First-principles data

clean (110) facet of W, reaction C4H4N* + H2 → pyrrole + H* at a full inhibitor layer of pyrrole (bound by pyrrole → C4H4N* + ½ H2; 4.7 per nm²), in-plane cell area 1.48 nm², pressure of the gas 10 Pa / transition-state theory on r²SCAN+rVV10 (remark: this method missed its lab check on layers' densities and losses; a barrierless path may exist; a lower path may exist; the loss may only thin the layer; the saddle may be that of another motion) / log10 of the site-normalized net reaction rate in s⁻¹ at 150 °C, with competing channels neglected: -6.9 / log10 of the site-normalized net reaction rate in s⁻¹ at 250 °C, with competing channels neglected: -4.9 / log10 of the site-normalized net reaction rate in s⁻¹ at 350 °C, with competing channels neglected: -3.5 / log10 of the site-normalized net reaction rate in s⁻¹ at 450 °C, with competing channels neglected: -2.6